## Zr6Ta3IrRh2 [Cmmm]
LDA (VWN) results
remark: doubtful: it includes the strain energy of another functional's geometry
energy of mixing from Zr2TaRh and Zr2TaIr in the P4/mmm structure: -4.158 meV/atom